* Pb2SSe (space group R-3m): MACE-MPA-0 (machine-learned potential) heat of formation -0.6 eV/atom
* orthorhombic ordered InSe0.5S0.5 (100) (space group No. 31), slab thickness = 6.1 Å: PET-OMat-S (machine-learned potential) E_surf 0.5 J m⁻²
* face-centered cubic platinum (001), slab thickness = 7.8 Å: PBEsol (remark: doubtful: it includes the strain energy of another functional's geometry) E_surf 2.2 J m⁻² [experimental value: Pt (Fm-3m): mean surface energy = 2.28 J/m² (polycrystal)]
* orthorhombic PtNiSi2 (100) (space group No. 31), slab thickness = 3.5 Å: PBE DOS within ~0.2 eV of E_F 0.620 states/eV per atom
* Ti3SnS8, Bi_Ti in a sheet, on 1 of 9 sublattice sites: PBEsol (remark: doubtful: it includes the strain energy of another functional's geometry) substitutional energy 3.8 eV
* trigonal Si3Ge2Sn (11-20) (space group No. 156), 4.0 Å film with H-terminated surfaces: HSE06 ionization potential 5.5 eV
* TaNI (space group P3m1): PBE+D3(BJ) volume 19 Å³/atom
* GdScSi2 (space group Amm2), (010) surface, 12.5 Å film: PBE magnetic moment per atom 1.9 μB per atom